DFT results

compound	system	theory	remark	result
N_O near the a-Al2O3/a-InGa3Zn2O8 interface	a-InGa3Zn2O8 side of interface 1, d = 6.3 Å	hybrid DFT (HSE06)	one site in one model; a metastable level; the glass itself may hold the carrier; this method missed its lab check	trap energy E_T − E_V for the +1/0 transition, with respect to the a-InGa3Zn2O8 valence band 2.35 eV; trap energy E_T − E_V for the 0/-1 transition, with respect to the a-InGa3Zn2O8 valence band 1.99 eV
interstitial O near the a-HfO2/a-InGa3Zn2O8 interface	6.3 Å into the amorphous InGa3Zn2O8 from interface 1, bonded to 1 Ga + 1 O at charge +1, bonded to 1 Ga + 1 In + 2 Zn at charge -2	TASK	one site in one model; a metastable level in HSE06; the glass itself may hold the carrier; includes a wider rearrangement of the stack; the defect moves or rebonds away from this site; not converged with the cell's size; its depth differs with its charge; the same calculation in HSE06 missed its lab check	trap energy E_T − E_V for the -1/-2 transition, with respect to the a-InGa3Zn2O8 valence band 0.56 eV